Within DD-PBE0 on HSE06 geometries, N on As's site next to a vacancy of Ga in zinc-blende GaAs in F-43m (charge -1, spin 1, about Cs symmetry, nucleus: As with 4 Ga at 2.45 to 2.49 Å, 4.09 Å from the atom with the most spin, mean of 2 alike) (remark: the isotropic part lacks core polarization) is found to have an isotropic part of the ⁷⁵As hyperfine interaction of 12.4 MHz and a ⁷⁵As anisotropic hyperfine constant b (A∥ = a + 2b) of 7.75 MHz.